Q: What does RPBE give for an interfacial Si dangling bond (O₂Si back-bonds) at the Si(110)/SiO<sub>2</sub> interface (1.4 Å into the amorphous SiO2 from interface 1, total charge 0, reaction: Si• + H2O → Si-OH + H) (remark: one path at one site in one model; the released atom ends up bonded, not free; an end point may not be fully relaxed; the path dips below its start; not checked against measurements)?
A: The energy of the initial state with respect to the neutral dangling bond plus free H<sub>2</sub>O is 0.35 eV.